Calculated properties

| Crystal | Theory | Remark | Rate per path of hopping on the terrace (25 °C) [s⁻¹] | Rate per path of hopping on the terrace (100 °C) [s⁻¹] | Rate per path of hopping on the terrace (250 °C) [s⁻¹] | Rate per path of hopping on the terrace (400 °C) [s⁻¹] |
|---|---|---|---|---|---|---|
| single Pd atom adsorbed at an A-type, square-microfaceted step of Ru(0001) | transition-state theory on r2SCAN+rVV10 with PBEsol's prefactor | this method missed its lab check on barriers; the slab's magnetism may be an artefact | 1e+09 | 4.6e+09 | 2.7e+10 | 7e+10 |